First-principles data

| crystal | space group | system | theory | change of the net moment by a vacancy [μB] |
|---|---|---|---|---|
| SrCd2 | Imma | neutral Sr vacancy | r2SCAN | 0.00 |
| trigonal BTGS | P321, trigonal | neutral O-site vacancy (V_O) | r2SCAN | 0.00 |
| tetragonal KTlGeTe5 | I4/mcm, tetragonal | neutral Te-site vacancy (V_Te) | r2SCAN | 0.00 |
| orthorhombic ZnZrN2 | Pna21, orthorhombic | neutral Zn-site vacancy (V_Zn) | r2SCAN | 2 |
| Cu2Al2Te3S | C2 | neutral Cu vacancy | r2SCAN | 0.00 |
| rhombohedral Zn3Ga2Se6 | R3, rhombohedral | neutral Se-site vacancy (V_Se) | r2SCAN | 0.00 |
| hexagonal V8GaC4 | P63/mmc, hexagonal | neutral C-site vacancy (v_C) | r2SCAN | 0.00 |
| tetragonal Cu2MgSnTe4 | I-42m, tetragonal | neutral Te-site vacancy (V_Te) | r²SCAN+rVV10 | 0.00 |
| α-Zn2V2O7 | C2/c | neutral O vacancy | r2SCAN | 2 |
| tetragonal Sr3LaV3O10 | P4/mmm, tetragonal | neutral vanadium-site vacancy (v_V) | r2SCAN | -2.05 |
| L10 FePd | P4/mmm | neutral Pd vacancy | r2SCAN | -0.28 |
| Zr7In3N2 | Cmmm | neutral In vacancy | PBEsol | 0.00 |
| β-BiFeO3 | Pnma | neutral Fe vacancy | r²SCAN+U | 2.35 |
| Mn3Al | I4/mmm | neutral Mn vacancy | r2SCAN | -1.94 |
| orthorhombic copper metasilicate | Pmma, orthorhombic | neutral O-site vacancy (V_O) | r2SCAN | 0.00 |
| hexagonal FeNb4Se8 | P63/mmc, hexagonal | neutral Se-site vacancy (V_Se) | r²SCAN+rVV10 | 0.20 |
| natisite-type lithium titanium silicate | - | neutral O-site vacancy (V_O) | r2SCAN | 2 |
| cubic Fe2IrSi | F-43m, cubic | neutral Fe-site vacancy (V_Fe) | r2SCAN | -1.69 |
| monoclinic ordered LiTe0.5S1.5 | P21/c, monoclinic | neutral S-site vacancy (V_S) | r2SCAN | 0.00 |
| orthorhombic yttrium orthoaluminate | Pnma, orthorhombic | neutral O-site vacancy (V_O) | r2SCAN | 0.00 |
| eta-carbide-type Mo3Co3N | - | neutral N-site vacancy (V_N) | r2SCAN | -1.39 |
| NiO | Fm-3m | neutral Ni vacancy | r²SCAN+U | 0.00 |
| PtCu5Al2 | P-4m2 | neutral Al vacancy | r2SCAN | 0.00 |
| gamma-Cu3SbS3 | - | neutral S-site vacancy (V_S) | r2SCAN | 0.00 |
| Ag2GeSeS2 | Cmc21 | neutral Ag vacancy | r2SCAN | 0.00 |
| La2WN3 | C2/m | neutral N vacancy | r2SCAN | 0.82 |
| tetragonal ordered Mg0.25Zn0.75Te | I-42m, tetragonal | neutral Te-site vacancy (V_Te) | r²SCAN+rVV10 | 0.00 |
| orthorhombic Sr5Nb5O17 | Immm, orthorhombic | neutral O-site vacancy (V_O) | PBEsol | 0.00 |
| trigonal SrCd2As2 | P-3m1, trigonal | neutral Cd-site vacancy (V_Cd) | r²SCAN+rVV10 | 0.00 |
| cubic HfNb3C4 | Pm-3m, cubic | neutral C-site vacancy (V_C) | r2SCAN | 0.00 |
| zinc-blende cadmium(II) sulfide | F-43m, cubic | neutral S-site vacancy (V_S) | HSE06 | 0.00 |
| tetragonal NiAsO4 | I41md, tetragonal | neutral Ni-site vacancy (V_Ni) | r2SCAN | -4 |